| Crystal | Symmetry | System | Method | Remark | Result |
|---|---|---|---|---|---|
| ordered In0.75Ga0.25Se0.75S0.25 | - | two-dimensional structure | r2SCAN+rVV10 | doubtful | electron affinity 4.2 eV |
| CaPd4Bi2 | P42/mnm | Sr substituting for Ca, 1 in 4 | r²SCAN | - | lattice parameter along the a axis 8.182 angstrom; unit-cell edge length c 4.371 angstrom; average distance from the impurity site to the 18 nearest atoms 3.565 angstrom; atomic volume change ΔΩ/Ω_0 0.771 % |
| Ti2NbSr3O9 | No. 65 | neutral oxygen vacancy (V_O) (site 2 of 4), 30-atom supercell | GGA-PBEsol | - | DOS near E_F (about ±0.4 eV) 0.308 states/eV per atom |
| Ga3Ru2La | No. 191 | - | HSE | - | DOS near E_F (about ±0.4 eV) 0.573 states/eV per atom |
| Ni5Ir4 | No. 139 | - | GGA-PBEsol | - | frequency of the lowest Γ-point optical mode (negative values denote imaginary frequencies) 128.0 cm-1 |
| NiAs-type IrSb | - | platinum dopant on an iridium site (Pt_Ir), substitution level 1/24 | optB86b-vdW | - | DOS near E_F (about ±0.4 eV) 0.487 states/eV per atom |
| Ti2RuAu | P4/mmm | (110) surface, 8.6 Å film | GGA-PBEsol | - | specific surface energy 1.9 J m⁻² |
| Cs2MgBr4 | I4/mmm | - | r²SCAN | - | direction-averaged hole mass m_h (harmonic mean) 1.631 m0; modulus of rigidity (Hill average) 7.35 GPa; E_VRH 19.32 GPa; elastic stiffness constant C11 32.39 GPa; elastic stiffness constant C12 9.45 GPa; elastic stiffness constant C13 9.82 GPa |